Ge replacing In, plus added H, near the interface of an amorphous HfO₂ layer on amorphous In₃GaZn₂O₈, at a depth of 3.3 Å in amorphous In₃GaZn₂O₈ from interface 1 by DFT-HSE06 (remark: one site in one model; its depth differs with its charge; not checked against measurements) => Eb (positive if bound) vs. interstitial H 6.3 Å into amorphous In₃GaZn₂O₈, EF at the valence band maximum of amorphous In₃GaZn₂O₈ -0.34 eV, binding energy (positive if bound) relative to interstitial H 6.3 Å into the amorphous In₃GaZn₂O₈, Fermi level at mid-gap of amorphous In₃GaZn₂O₈ -0.34 eV, energy to release H to an interstitial site 6.3 Å into amorphous In₃GaZn₂O₈, Fermi level at the CBM of amorphous In₃GaZn₂O₈ -0.34 eV